Calculations on an isolated slab with 6 metal-atom layers built from bulk ferroelectric Pca21 ZrO₂ in the (010) orientation (c is the polar axis, 2×1 cell, bare, 1 Al substituting Zr plus 1 interstitial H atom(s) per 54 Å² cell, in the outermost cation layer) with one-shot HSE06 on r2SCAN+rVV10 orbitals and geometries (remark: not checked against measurements) yield an energy of solution of aluminum from corundum and H₂O, forming monoclinic ZrO₂ of -0.850 eV per Al.
Calculations on a freestanding HfO₂ membrane with (001) faces and 6 cation layers, derived from the antipolar orthorhombic Pbca polymorph (indexing cell 10.0 × 5.2 × 5.0 Å, adsorbates: none, defects per 52 Å² cell: 2 Al_Hf and 1 V_O, dopant location: middle layers) with PBEsol on r2SCAN+rVV10 geometries (remark: not checked against measurements; the doped film is only metastable) yield a ΔE_sol vs. corundum and monoclinic HfO₂ of 1.311 eV per Al and a magnitude of the dopant-induced change in the vacuum potential step across the slab of 0.39 eV.